DFT results

We ran HSE06-D3(BJ)//r²SCAN+rVV10 on the reaction O-SiHMe2* + NH3 → O-SiMe2(NH2)* + H2 (co-reactant's ligand exchange; following O-H* + SiH2Me2 → O-SiHMe2* + H2; the grafted Si is bonded to one O of the surface) on low-cristobalite SiO₂(101) carrying 4.9 single (Q³) SiOH groups per 100 Å² (1.63 nm² cell) (remark: not checked against measurements) and found that its adsorption energy prior to reaction (negative values indicate binding) is -0.74 eV, its energy of the separated products relative to the separated reactants is -0.84 eV, its energy of the adsorbed products relative to the separated reactants, prior to desorption is -0.92 eV and its desorption energy E_des of the gaseous product is 0.08 eV.